Computed values

A substitutional Ta impurity at the Hf site paired with a substitutional Y impurity at the Hf site in ferroelectric orthorhombic hafnia was studied in DFT-r2SCAN (remark: some electrons of Ta_Hf–Y_Hf(-3) may be the host's own), where its metastable charge-state transition level (2−/3−) referenced to the VBM equals 4.45 eV.